First-principles data

- t-tellurium: r²SCAN+D3(BJ) a 4.465 Å, unit cell dimension c 5.939 Å, mass per unit volume 6.199 g/cm3, nearest-neighbor distance averaged over all atoms 2.851 Å, shortest Te–neighbor distance in the first coordination shell 2.851 Å, distance from Te to its farthest first-shell neighbor 2.851 Å; vs lab value: a = 4.46 Å (trigonal), density 6.25 g/cm³ (hexagonal chains, 298 K)